compound	method	d$_{max}$(F-C) within the adsorbate [angstrom]
CF$_{4}$ adsorbed on the Cu(111) surface	rev-vdW-DF2	1.34